Calculated properties

formula  system  theory  remark  quadrupole coupling C_Q of ¹¹⁵In [MHz]  field-gradient asymmetry η
a-InGaZnO4 (cooling rate 270 K/ps)  In atom (bonded to 4 O; to 5 O without the defect; 3.97 Å from the defect) at an O vacancy holding two H (charge +2; as one H on metal and a hydroxyl; the missing O was bonded to 2 Ga and 1 Zn; nearest metals Ga at 1.8 Å, Zn at 1.9 Å, Ga at 2.4 Å, In at 2.8 Å and Zn at 3.6 Å)  r2SCAN  such values missed their lab check, which had only other elements; a learned potential made the glass; includes a lasting rearrangement of the glass  -276  0.81